Task: estimate the HSE06-D3(BJ)//r2SCAN+rVV10 result for the reaction [C5H9O2]* + Mo(CO)6 → [C5H9O2]Mo(CO)5* + CO at a full inhibitor layer of pivalic acid (bound by tBuCOOH + OH* → C5H9O2* + H2O; 2.8 per nm²), less one molecule per cell, on amorphous SiO₂ with 4.1 OH/nm² (1.45 nm² cell) (remark: not checked against measurements; an unconfirmed saddle; one patch of a glass that a learned potential made; the slab has a lower form).
Answer: ΔE_TS (vs. separated reactants) 0.62 eV and ΔE‡ (from the adsorbed state) 1.36 eV

Q: What does r2SCAN+rVV10 give for the reaction N-H* + MoOF4 → N-MoOF3* + HF at a full inhibitor layer of acetic acid (bound by AcOH + NH2* → C2H3O2* + NH3; 4.3 per nm²) on amorphous Si₃N₄ with surface densities of 4.3 NH₂ and 4.3 NH per nm² (1.16 nm² cell) (remark: not checked against measurements; a structure isn't fully relaxed; from a constrained structure, not a true saddle; its edge-sharing tetrahedra may be unusually reactive; one patch of a glass that a learned potential made; the slab has a lower form)?
A: The ΔE_TS (vs. separated reactants) is 0.03 eV, the ΔE‡ (from the adsorbed state) is 1.30 eV and the change in transition-state energy on inhibition, inhibited minus uninhibited, most favourable site on each surface is 0.70 eV.